{"compound": "CaThBr₆", "space_group": "Pmma", "method": "SevenNet-0+D3(BJ) (machine-learned potential)", "K0 [GPa]": 26}
{"compound": "Mg₂CdZnO₄", "space_group": "P3m1", "method": "GGA-PBEsol", "K0 [GPa]": 118}
{"compound": "Zr6Ru2LiZn3", "space_group": "I4mm", "method": "GGA-PBEsol", "K0 [GPa]": 125}
{"compound": "Mn3ReO6", "space_group": "P21/c", "method": "PET-OMat-S (machine-learned potential)", "remark": "not the ground state", "K0 [GPa]": 131}